## bare Ru(0001) surface, surface Ru atom (bonded to 9 Ru, and to 2 C of the adsorbate; 0.1 Å above the adsorbate-free surface's top heavy atom) beside intact adsorbed CoCp2, coverage 0.99 × 10¹⁴ cm⁻²
r2SCAN ΔSCF on r2SCAN+rVV10 geometries results
remark: its lab check passed, but had no case like this; may be in another magnetic state
Ru 3d5/2 core-level binding energy relative to EF (calibrated against one experimental peak): 279.31 eV
Ru 3d5/2 binding energy shift relative to the substrate peak: -0.69 eV
initial-state contribution to the Ru 3d5/2 core-level shift relative to the substrate peak: -0.38 eV
core-hole screening contribution to the Ru 3d5/2 BE shift relative to the substrate signal: -0.31 eV